r2SCAN+D3(BJ)-ATM run on β-BaZrF6(110), 6.3 Å thick layer finished: electron affinity = 1.5 eV
DFT-PBEsol run on Nb3W4Mo4, (100) film, about 14 Å thick (on the ordered crystal's own axes), with Co for the outermost W finished: density of states within about 0.2 eV of the Fermi level = 0.990 states/eV per atom, spin polarisation near the Fermi level = -16.86 %, largest spin moment on one atom = 1.075 μB
DFT-r2SCAN run on MnSe (P4/nmm) finished: theoretical widest gap near the Fermi level = 1.672 eV, theoretical gap between filled and empty levels = 1.672 eV; vs experiment: MnSe (NaCl type, Fm-3m): band gap 2.5 eV
GAM run on AgNi2Pd2Sn (Imm2) finished: formation energy = -0.1 eV/atom
DFT-r2SCAN run on Heusler Ni2CuSb finished: volume = 13 Å³/atom
SevenNet-0 (machine-learned potential) run on ordered Mg0.8Zn0.2Cu(110) (#123), 4.4 Å thick layer finished: surface energy = 0.8 J/m2
r2SCAN+SOC run on Ca2Pt3AgGe4 (P-4m2), neutral Pt-on-Ge antisite (site 1 of 3), 30-atom cell finished: density of states within about 0.4 eV of the Fermi level = 0.448 states/eV per atom
DFT-r2SCAN run on Tl2HgSe2(010) (#55), 17.1 Å thick layer finished: surface energy = 0.3 J/m2
DFT-HSE06 run on InGaAsSb (#17) (remark: doubtful: it includes the strain energy of another functional's geometry) finished: formation energy = -0.3 eV/atom
rev-vdW-DF2 run on SrAuP(100) (#109), 4.3 Å thick layer finished: ionization energy = 2.3 eV
DFT-r2SCAN run on CaIrO3-type MgSiO3, Sc substitutional on Mg (Sc_{Mg}), 1 of 6 replaced finished: substitution energy = 0.6 eV
r2SCAN+SOC run on Zr5RuSb3 (#193), Pb substitutional on Sb (Pb_{Sb}), 1 of 12 replaced (remark: doubtful: it includes the strain energy of another functional's geometry) finished: substitution energy = 0.6 eV
DFT-HSE06 run on CeNi2P2 (#139) finished: theoretical band gap = 0.0 eV
r2SCAN+rVV10 run on CoTe (#129), atomically thin sheet, 2 layers thick finished: theoretical band gap = 0.0 eV
optB88-vdW run on YScRuAg (P4mm) finished: density of states within about 0.2 eV of the Fermi level = 0.631 states/eV per atom
DFT-PBEsol run on MgCoGe (#129) finished: volume = 15 Å³/atom
PET-OMat-S (machine-learned potential) run on V2NAs(11-20) (#194), 4.6 Å thick layer finished: surface energy = 1.5 J/m2
DFT-HSE06 run on Ti3Ta2C4(001) (#12), 6.5 Å thick layer (remark: doubtful: it includes the strain energy of another functional's geometry) finished: surface energy = 2.8 J/m2
DFT-PBEsol run on VCo4Al5(110) (#123), 5.9 Å thick layer (remark: doubtful) finished: work function = 4.8 eV
mBEEF run on LuB12 (#225) finished: density of states within about 0.4 eV of the Fermi level = 0.072 states/eV per atom
DFT-HSE06 run on Ag9Cu (#83) finished: theoretical band gap = 0.0 eV
DFT-PBEsol run on HfN (P63/mmc), (10-10) surface, 5.4 Å film (remark: doubtful) finished: work function = 3.9 eV; vs experiment: HfN (Fm-3m): work function 3.7 eV
DFT-HSE06 run on Co8Al(101) (#139), 9.4 Å thick layer (remark: doubtful: it includes the strain energy of another functional's geometry) finished: surface energy = 2.0 J/m2
HSE06+D3(BJ) run on As3Se2 (C2/m) finished: density of states within about 0.4 eV of the Fermi level = 0.301 states/eV per atom